Calculated properties

| compound | symmetry | case | functional | result |
|---|---|---|---|---|
| ordered Ga0.75Al0.25N | Pm | +2% biaxial strain in the (001) plane, other dimensions held | PET-OMat-S (machine-learned potential) | energy relative to the unstrained cell 11.75 meV/atom; mean in-plane stress, positive in tension 7.900 GPa |
| HfTiO4 | I-4m2 | +2% biaxial strain in the (001) plane | LDA+U | energy relative to the unstrained cell 9.783 meV/atom; mean in-plane stress, positive in tension 6.302 GPa |
| magnesium zinc oxide MgZn2O3 | P3m1 | -1.5% biaxial strain in the (10-10) plane | LDA | energy relative to the unstrained cell 2.768 meV/atom; mean in-plane stress, positive in tension -2.526 GPa |
| GeSiO4 | Cmmm | -1% biaxial strain in the (001) plane | PBEsol | energy relative to the unstrained cell 2.745 meV/atom; mean in-plane stress, positive in tension -4.827 GPa |
| Ru2PtNi intermetallic | P4mm | -1.2% biaxial strain in the (001) plane | MACE-MPA-0 (machine-learned potential) | energy relative to the unstrained cell 4.916 meV/atom; mean in-plane stress, positive in tension -4.925 GPa |
| hcp Al | - | +1.5% shear strain between [1-100] and [11-20] | PET-OMAD-S (machine-learned potential) | energy relative to the unstrained cell 0.330 meV/atom; shear stress 0.448 GPa |
| ZB InP | - | +2.4% biaxial strain in the (110) plane | PBE | energy relative to the unstrained cell 10.49 meV/atom; mean in-plane stress, positive in tension 2.789 GPa |
| palladium platinum cobalt oxide PdPtCo2O4 | C2/m | +2% uniaxial strain along [001] | PET-OMat-S (machine-learned potential) | energy relative to the unstrained cell 3.034 meV/atom; uniaxial stress, positive in tension 4.560 GPa |
| SnSiO4 | Cmmm | +2.4% biaxial strain in the (001) plane, other dimensions held | rigid-ion Morse (force field) | energy relative to the unstrained cell 20.66 meV/atom; mean in-plane stress, positive in tension 12.86 GPa |
| tetradymite-type Sb2SeTe2 | - | -1.6% biaxial strain in the (0001) plane | PBE+D3(BJ) | energy relative to the unstrained cell 3.922 meV/atom; mean in-plane stress, positive in tension -1.333 GPa |
| ZnAl2O4 spinel | Fd-3m | +3% biaxial strain in the (001) plane, other dimensions held | rigid-ion Morse (force field) | energy relative to the unstrained cell 23.36 meV/atom; mean in-plane stress, positive in tension 12.43 GPa |
| B1 AlN | - | -1% biaxial strain in the (111) plane | MEAM (force field) | energy relative to the unstrained cell 3.918 meV/atom; mean in-plane stress, positive in tension -7.527 GPa |
| MgZnO2 | R-3m | -2.4% uniaxial strain along [1-100] | rev-vdW-DF2 | energy relative to the unstrained cell 4.468 meV/atom; uniaxial stress, positive in tension -6.001 GPa |
| CsLuS2O8 | C2/m | +1% biaxial strain in the (100) plane | PBE+D3(BJ) | energy relative to the unstrained cell 0.621 meV/atom; mean in-plane stress, positive in tension 0.490 GPa |
| indium gallium nitride InGa2N3 | P3m1 | -2% biaxial strain in the (0001) plane | PBEsol | energy relative to the unstrained cell 11.88 meV/atom; mean in-plane stress, positive in tension -7.235 GPa |
| HfSn3S2Se6 | P3m1 | +1.6% biaxial strain in the (0001) plane | PBE+D3(BJ) | energy relative to the unstrained cell 4.932 meV/atom; mean in-plane stress, positive in tension 1.965 GPa |
| ordered W0.5Mo0.5SSe | P3m1 | +3% biaxial strain in the (0001) plane | GFN1-xTB (tight binding) | energy relative to the unstrained cell 18.82 meV/atom; mean in-plane stress, positive in tension 5.267 GPa |
| In2NAs | P3m1 | +0.75% biaxial strain in the (0001) plane | PET-OMat-S (machine-learned potential) | energy relative to the unstrained cell 0.770 meV/atom; mean in-plane stress, positive in tension 0.743 GPa |
| zirconium nitride Zr2N | P42/mnm | +3.6% uniaxial strain along [001], other dimensions held | PET-OMAD-S (machine-learned potential) | energy relative to the unstrained cell 19.44 meV/atom; uniaxial stress, positive in tension 10.61 GPa |
| HfZr3O8 | P-4m2 | +6.75% shear strain between [001] and [110] | PBEsol | energy relative to the unstrained cell 5.187 meV/atom; shear stress 2.279 GPa |
| CaCH2O3Cl | C2/m | +1% biaxial strain in the (001) plane | r2SCAN | energy relative to the unstrained cell 0.739 meV/atom; mean in-plane stress, positive in tension 1.371 GPa |
| Co2Ni2Al3 | R-3m | +2.4% biaxial strain in the (0001) plane | PET-OMat-S (machine-learned potential) | energy relative to the unstrained cell 11.79 meV/atom; mean in-plane stress, positive in tension 6.018 GPa |
| hafnium zirconium titanium nitride Hf2Zr2Ti3N7 | R3m | +1.5% biaxial strain in the (0001) plane | PET-OMAD-S (machine-learned potential) | energy relative to the unstrained cell 5.562 meV/atom; mean in-plane stress, positive in tension 5.564 GPa |
| Cd3SSeTe | P3m1 | +1.5% biaxial strain in the (0001) plane | PBEsol | energy relative to the unstrained cell 2.887 meV/atom; mean in-plane stress, positive in tension 1.185 GPa |